Mg at the Σ3 (112)[1$\bar{1}$0] twin (coherent, symmetric tilt) in bcc W, substituting for W, 2.71 solute atoms per nm²
functional: r2SCAN
nearest-neighbour Mg–W spacing (minimum): 2.73 Å
magnesium solute charge by Bader partitioning: 1.58 e
grain boundary expansion relative to the clean boundary, measured along the boundary normal: 0.00 Å